First-principles data

## Ca9Cu2Zn4O14 (space group C2/m)
DFT-HSE06 results
calculated min. direct gap: 3.96 eV
density: 4.13 g cm⁻³
energy relative to the most stable decomposition products: 45 meV atom⁻¹

## RbNaCdO2 (space group C2/m)
AFQMC on cohesion (with the RPA's size correction) results
AFQMC cohesive energy: 3.00 eV atom⁻¹
fraction of the cohesive energy due to electron correlation: 52 %

## AlSbO$_4$ (space group No. 65)
DFT-r2SCAN results
density: 5.77 g cm⁻³
energy relative to the most stable decomposition products: 8 meV atom⁻¹
cohesive energy of the solid: 5.22 eV atom⁻¹

## ordered ZnSn$_{0.5}$Si$_{0.5}$As$_2$ (space group No. 82)
r2SCAN+rVV10 results
calculated min. direct gap: 1.03 eV
calculated E$_g$^SOC: 0.93 eV

## KSbO$_3$ (space group No. 148)
diffusion Monte Carlo on cohesion (with LDA's fixed nodes) results
cohesive energy E$_{coh}$ from diffusion quantum Monte Carlo: 4.24 eV atom⁻¹

## Sr$_3$MnTiO$_7$ (space group No. 107)
DFT-HSE06 results
calculated min. direct gap: 2.03 eV

## Nb$_3$AlC$_2$ (space group No. 194)
the RPA on formation and cohesion (on r2SCAN's orbitals) results
atomisation energy per atom within the random phase approximation (RPA): 7.04 eV atom⁻¹
ACFDT-RPA formation energy: -0.66 eV atom⁻¹

## LiOH (space group No. 129)
r2SCAN+rVV10 results
calculated min. direct gap: 4.89 eV

## AlB2-type ScB$_2$
DFT-r2SCAN results
density-of-states ratio g(E$_F$)/⟨g(E)⟩ (average taken on the emptier side): 1.404
emptier-side mean DOS ⟨N(E)⟩: 0.20 per eV per atom

## Sc$_4$ZnS$_2$ (space group No. 63)
DFT-r2SCAN results
density: 3.75 g cm⁻³
energy relative to the most stable decomposition products: 8 meV atom⁻¹
cohesive energy of the solid: 4.69 eV atom⁻¹
density of states at the Fermi level: 0.73 per eV per atom

## Ni$_4$Al (space group No. 87)
PBEsol+DMFT at 600 K with a fixed double counting, paramagnetic results
energy gap from paramagnetic DMFT: 0.0 eV
effective mass enhancement from dynamical mean-field theory: 1.63
Sommerfeld constant per formula unit calculated within DMFT: 17.7 mJ/(mol K²)
maximum DMFT instantaneous local moment √⟨m_z²⟩: 1.00 Bohr magnetons
largest long-lived local moment along one axis in paramagnetic DMFT: 0.15 Bohr magnetons

## SrGa2Ge2O8 (space group P21/c)
r2SCAN+rVV10 results
elastic shear modulus: 28 GPa
modulus of elasticity in tension: 74 GPa

## Al2SbP (space group I-42d)
derived from G0W0 from HSE06 results
G₀W₀ quasiparticle gap opening relative to HSE06: 0.37 eV

## Ca3Ni2O7 (space group Cmc21)
DFT-r2SCAN results
density: 4.48 g cm⁻³
energy relative to the most stable decomposition products: 61 meV atom⁻¹
cohesive energy of the solid: 5.03 eV atom⁻¹

## TmCoBr (space group No. 164)
r2SCAN+rVV10 results
remark: 4f levels left out
energy cost of exfoliation per unit area (ΔE$_{exf}$): 14.7 meV Å⁻²
IP of the freestanding monolayer: 4.34 eV
calculated E$_g$(monolayer) − E$_g$(bulk): 0.00 eV
work function difference ΔΦ between the two faces of a free-standing layer: 0.00 eV

## ZrMn$_2$ (space group No. 194)
DFT-r2SCAN results
density: 6.70 g cm⁻³
energy relative to the most stable decomposition products: -65 meV atom⁻¹
cohesive energy of the solid: 4.22 eV atom⁻¹
density of states at the Fermi level: 0.49 per eV per atom

## LiBi$_2$Cl$_7$ (space group No. 2)
r2SCAN+rVV10 results
ΔH$_f$: -1.36 eV atom⁻¹

## ZrNb$_2$C$_3$ (space group No. 164)
DFT-r2SCAN results
magnetization M: 0.00 μB per atom

## CuPdS$_2$ (space group No. 53), (111) surface
DFT-r2SCAN results
surface energy σ: 0.67 J/m^2

## Fe$_2$Ir (space group No. 63)
DFT-r2SCAN results
volume per atom: 13.0 A^3/atom

## LaMg$_2$Ni$_9$ (space group No. 166), (01$\bar{1}$2) surface
DFT-r2SCAN results
surface energy σ: 1.82 J/m^2

## Mg$_2$O(SO$_4$) (space group No. 12), (100) surface
DFT-r2SCAN results
surface energy σ: 0.53 J/m^2

## La$_2$Zr$_2$O$_7$ (space group No. 227), (331) surface
DFT-r2SCAN results
surface energy σ: 1.24 J/m^2

## Hf$_4$NiGa (space group No. 124), (101) surface
DFT-r2SCAN results
surface energy σ: 1.98 J/m^2